Simulation summary

crystal, symmetry, system, theory, remark, result
V3Sb2, No. 166, -, MACE-MPA-0 (machine-learned potential), -, mean atomic volume 17.9 Å^3/atom
CuSnBi, No. 107, -, HSE, doubtful, mean carrier speed at the Fermi energy 10.36 10⁵ m/s
In7NP6, No. 160, -, vdW-DF2, doubtful: it includes the strain energy of another functional's geometry, formation energy per atom -0.06 eV/atom
Sc3AgZn2, No. 164, -, GGA-PBEsol, -, mean atomic volume 18.5 Å^3/atom
CoIrGe2, No. 4, +0.8% uniaxial strain parallel to [001], r²SCAN, -, cell length a 4.769 Å; lattice constant b 4.770 Å; lattice parameter c 4.857 Å; crystal density 11.92 g/cm^3; ⟨d_NN⟩ 2.348 Å; shortest Co–X distance (X in the first shell) 2.311 Å
Ga4AlAs5, I-4, "+1.5% biaxial strain in the (001) plane, other dimensions held", GFN1-xTB (tight binding), -, lowest optical phonon frequency at Γ (imaginary shown as negative) 73.69 cm⁻¹
La4PtO8, No. 65, P = 3 GPa, GGA-PBEsol, doubtful, hole conductivity effective mass (directional harmonic mean) 6.424 mₑ
LaCuO3, No. 167, ε_biax = -1% in the (0001) plane, GGA-PBEsol, -, "near-Fermi-level density of states (DOS, window half-width ≈ 0.2 eV) 0.253 states/eV per atom; ΔE vs. the undeformed cell 2.149 meV atom⁻¹; average of the two in-plane principal stresses (tension taken as positive) -2.709 GPa"
ZrNbTa2Ge2, P4mm, -, GGA-PBEsol, -, mean atomic volume 17.5 Å^3/atom
Au2HgSiS2Se2, No. 42, -, HSE, -, effective mass of electrons 0.09 mₑ
CsZnCdBO3Cl2, R3, -, WC, -, calculated band gap 3.14 eV
CaAu2SiSe4, No. 23, -, DD-r²SCANH, -, calculated direct band gap 3.230 eV
Zn6SSe2Te3, No. 6, ε_biax = +3% in the (001) plane, r²SCAN+rVV10, -, calculated band gap 1.40 eV
Pb5SO8, No. 14, ε_biax = -2% in the (001) plane, HSEsol+SOC, -, calculated direct band gap 3.141 eV
Sc6Sn2S, No. 164, -, r²SCAN+rVV10, -, "near-Fermi-level density of states (DOS, window half-width ≈ 0.2 eV) 0.931 states/eV per atom"
ZrAg3, No. 221, -, DFT-LDA, -, mean atomic volume 17.8 Å^3/atom
AsNO, No. 9, -, MACE-MPA-0 (machine-learned potential), -, bulk modulus B_0 26 GPa
Zr6N, No. 162, -, DFT-LDA, -, "near-Fermi-level density of states (DOS, window half-width ≈ 0.2 eV) 0.942 states/eV per atom"
Y2TaN3O, No. 71, P = 10 GPa, HSE, -, calculated band gap 1.10 eV
C5H4N2O3Se2, No. 2, -, HSE06+D3, -, effective mass of electrons 2.75 mₑ
Hf2TaTiCr8, No. 115, -, MS-B86bl, -, mean atomic volume 13.9 Å^3/atom
molybdenum trichloride, No. 221, -, r²SCAN+SOC, -, "near-Fermi-level density of states (DOS, window half-width ≈ 0.2 eV) 1.135 states/eV per atom"
Y2Cu2In, No. 127, +1.6% uniaxial strain parallel to [110], GGA-PBEsol, -, "near-Fermi-level density of states (DOS, window half-width ≈ 0.2 eV) 0.768 states/eV per atom; ΔE vs. the undeformed cell 1.276 meV atom⁻¹; applied uniaxial stress (σ > 0 for tension) 1.268 GPa"
Cs2MnF2I4, No. 139, -, HSE, -, magnetic moment 0.33 μ_B/atom